DFT results

ZnInGaO4 [R3m], Ca on Ga's site, ordered model, charge -1, no free-carrier scattering, 1e20 defects/cm³ by HSE06 (partly with r2SCAN force constants) + T-matrix and Boltzmann transport (remark: the same calculation in r2SCAN missed its lab check on dopants that give free carriers; the defect's scattering is probably a little low; the real, disordered material conducts heat much less well) -> average defect scattering rate of 1.5 THz phonons from the force-constant difference alone 0.73 ns⁻¹, average defect scattering rate of 2 THz phonons from the force-constant difference alone 4.9 ns⁻¹